Within rev-vdW-DF2, HCOO overlayer on Mo(321) (simulation cell of 1.11 nm² in the surface plane) (remark: a forced packing, past saturation) is found to have a WF at 12.6 per nm² of 5.58 eV and a layer-averaged Bader charge of the adsorbates at a surface density of 12.6 nm⁻² of -0.77 e. A full inhibitor layer of (dimethylamino)trimethylsilane (bound by SiMe3(NMe2) → SiC3H9* + C2H6N*) on (2×2)-O/Ru(0001) with 1/4 ML of O at hcp sites (A = 1.76 nm², θ = 1.1 molecules nm⁻²) was studied in r²SCAN+rVV10, where its electronic work function (eWF) equals 3.73 eV.